crystal	symmetry	system	functional	remark	conduction band minimum below the vacuum level [eV]
HfGeN2O	Cc	(010) surface plane, 9.3 Å film	r²SCAN	doubtful: the cells may differ in a second way, such as a distortion that only some of them made, so their differences needn't come from the stated change	2.50
Cu2TeBr6	R-3	two-dimensional structure, 2 layers	HISS	-	4.19
MgZrN2	I41/amd	(110) surface, 11.0 Å film	mTASK	-	1.38
γ-PdCl2	P21/c	sheet, 2 layers	HSE	-	5.38
ordered Cd0.5Hg0.5S	R3m	(11-20) surface plane, 4.1 Å film	GGA-PBEsol	-	4.11
PdPtTe2Se2	P21/c	(010) surface plane, 6.5 Å film	sX-LDA	-	5.59
Ruddlesden-Popper TiSr2O4	-	(100) surface plane, 3.9 Å film	GGA-PBEsol	-	1.23
ordered Cd0.5Zn0.5S	Pmc21	(010) surface plane, 20.6 Å film	HISS	-	3.66
HgIn4As4Se	R3m	(11-20) surface, 4.3 Å film	GGA-PBEsol	-	3.67
BeRbCl3	Cmc21	(010) surface plane, 6.9 Å film	HSE12s	-	1.21
NiBi2F8	-	neutral F vacancy (next to 1 Ni) in a sheet, 33-atom cell	r²SCAN	doubtful	4.84
GaNbO4	I41md	(110) surface, 9.3 Å film	GGA-PBEsol	-	5.37